Calculated properties

When Ga2O3 (monoclinic, C2/m) is measured, the formation enthalpy is -1089.1 kJ/mol (298 K). According to r²SCAN+rVV10, monoclinic Ga₂O₃ (no spin) has a heat of formation of -2.1 eV/atom.
According to r²SCAN+rVV10, Be₂S₃Zn [P4₂/mnm, tetragonal] has a heat of formation of -1.1 eV/atom.
In the lab, O2V (alpha, monoclinic, P21/c) shows a formation enthalpy of -717.6 kJ/mol, or -2.479 eV/atom (298 K). According to r²SCAN+U, O₂V [Pbcn, orthorhombic] has a heat of formation of -2.5 eV/atom.
At the r²SCAN+rVV10 level, IrTe₂ [C2/m, monoclinic] (no spin) shows a heat of formation of -0.3 eV/atom.
According to DFT-r2SCAN, Li3MnAl2NbO7 [Pc] has a heat of formation of -2.7 eV/atom.
At the DFT-r2SCAN level, Co₄Ni [R3̄m, rhombohedral] shows a heat of formation of 0.0 eV/atom.
At the r²SCAN+rVV10 level, Au₃P₄Sc₂ [P1̄, triclinic] shows a heat of formation of -0.7 eV/atom.
According to DFT-r2SCAN, Co2Rh4Be3Al2 [I4mm] has a heat of formation of -0.7 eV/atom.
At the DFT-r2SCAN level, Mg2Al2O5 [C2/m] shows a heat of formation of -3.2 eV/atom.
At the DFT-r2SCAN level, BaCu₂O₄ [P4/mnc, tetragonal] (no spin) shows a heat of formation of -1.4 eV/atom.
In experiments on NiO (Fm-3m), the formation enthalpy is -240.6 kJ/mol (298 K, composition NiO1.005). According to r²SCAN+U+rVV10, cubic NiO has a heat of formation of -1.2 eV/atom.
According to DFT-r2SCAN, MoO₆ScSr₃ [R3̄c, rhombohedral] has a heat of formation of -3.0 eV/atom.
According to DFT-r2SCAN, Cu2RhTiO6 [P-1] has a heat of formation of -1.5 eV/atom.
At the DFT-r2SCAN level, GaSi2 [Cmmm] shows a heat of formation of 0.1 eV/atom.
At the r²SCAN+rVV10 level, F₈InNb [P4/mmm, tetragonal] shows a heat of formation of -3.0 eV/atom.
According to r²SCAN+rVV10, AgBi₂GaO₅ [P2₁/c, monoclinic] has a heat of formation of -1.3 eV/atom.
At the r²SCAN+rVV10 level, O₈SnSrTa₂ [C2/c, monoclinic] (no spin) shows a heat of formation of -2.9 eV/atom.
At the r²SCAN+rVV10 level, Bi₅NiRh₄ [Cmmm, orthorhombic] shows a heat of formation of 0.0 eV/atom.
At the r²SCAN+U level, F₆LaMn [P1̄, triclinic] shows a heat of formation of -3.6 eV/atom.
According to DFT-r2SCAN, Al₇F₁₇O₂ [C2/c, monoclinic] has a heat of formation of -3.7 eV/atom.
According to DFT-r2SCAN, Al₄C₂Si [R3̄m, rhombohedral] has a heat of formation of 0.0 eV/atom.
At the DFT-r2SCAN level, PtSi₄Zr₄ [P2₁/c, monoclinic] shows a heat of formation of -0.9 eV/atom.
According to r²SCAN+rVV10, Au₂InSe₅Y [P1̄, triclinic] has a heat of formation of -0.8 eV/atom.
According to DFT-r2SCAN, In₂O₅Ru [P3̄c1, trigonal] has a heat of formation of -1.5 eV/atom.